Calculated properties

With rev-vdW-DF2, we obtain for the reaction SiN(CH3)2* → N(CH3)2* + Si* on Si-terminated PtSi(011) (axes b < a < c) a length of the breaking N-Si bond in the transition state of 2.75 Å, an abs(ν_imag) at the TS, rigid slab of 116 1/cm, a q_Bader(ads) at the TS of -0.09 e and a ΔZPE‡ (forward) of -0.03 eV.
Calculations on the elementary step *SiClN(C(CH3)(NCH(CH3)2))(CH(CH3)2) → *SiCl + *iPr-amd on the Si termination of NiSi2(111) (iPr-amd: N,N'-diisopropylacetamidinate) with rev-vdW-DF2 (remark: the barrier may be too low, as DFT didn't follow the whole path) yield a length of the breaking N-Si bond in the transition state of 2.91 Å, an abs(ν_imag) at the TS, rigid slab of 38 1/cm, a q_Bader(ads) at the TS of -0.76 e and a ΔZPE‡ (forward) of -0.07 eV.
Calculations on SiH3N(CH3)2* dissociation to N(CH3)2* + SiH3* over the Ru/Si-terminated CsCl-type RuSi(110) slab with rev-vdW-DF2 (remark: the saddle has no imaginary mode on a rigid slab; it probably has a faster way to split) yield a length of the breaking N-Si bond in the transition state of 3.60 Å, a q_Bader(ads) at the TS of -0.58 e and a ΔZPE‡ (forward) of -0.08 eV.
With rev-vdW-DF2, we obtain for the reaction SiIN(CH3)2* → N(CH3)2* + SiI* on Si-terminated hexagonal MoSi2(10-11) a length of the breaking N-Si bond in the transition state of 2.57 Å, an abs(ν_imag) at the TS, rigid slab of 35 1/cm, a q_Bader(ads) at the TS of -0.73 e and a ΔZPE‡ (forward) of -0.04 eV.
Calculations on the reaction SiN* → N* + Si* on Si-terminated tetragonal WSi2(112) with rev-vdW-DF2 (remark: the saddle has no imaginary mode on a rigid slab) yield a length of the breaking N-Si bond in the transition state of 2.46 Å, a q_Bader(ads) at the TS of -1.69 e and a ΔZPE‡ (forward) of -0.02 eV.
Calculations on the reaction SiH3N(C(CH3)(NCH(CH3)2))(CH(CH3)2)* → iPr-amd* + SiH3* on Co/Si-terminated CoSi(100) (iPr-amd: N,N'-diisopropylacetamidinate) with rev-vdW-DF2 (remark: a lower path, on which other bonds change too, may exist; it probably has a faster way to split) yield a length of the breaking N-Si bond in the transition state of 2.77 Å, an abs(ν_imag) at the TS, rigid slab of 88 1/cm, a q_Bader(ads) at the TS of -0.63 e and a ΔZPE‡ (forward) of -0.11 eV.
Calculations on SiN* → N* + Si* on Al-terminated γ-TiAl(110) with rev-vdW-DF2 yield a length of the breaking N-Si bond in the transition state of 2.59 Å, an abs(ν_imag) at the TS, rigid slab of 150 1/cm, a q_Bader(ads) at the TS of -3.19 e and a ΔZPE‡ (forward) of -0.02 eV.
With rev-vdW-DF2, we obtain for the reaction SiFN(CH3)2* → N(CH3)2* + SiF* on Ni/Si-terminated NiSi(111) a length of the breaking N-Si bond in the transition state of 2.52 Å, an abs(ν_imag) at the TS, rigid slab of 127 1/cm, a q_Bader(ads) at the TS of -0.56 e and a ΔZPE‡ (forward) of -0.04 eV.
Calculations on the reaction SiHN(C(CH3)(NCH3))(CH3)* → Me-amd* + SiH* on Sc/Si-terminated ScSi(010) (axes c < a < b) (Me-amd: N,N'-dimethylacetamidinate) with rev-vdW-DF2 (remark: the program warned about an electronic state) yield a length of the breaking N-Si bond in the transition state of 2.27 Å, an abs(ν_imag) at the TS, rigid slab of 115 1/cm, a q_Bader(ads) at the TS of -1.15 e and a ΔZPE‡ (forward) of -0.03 eV.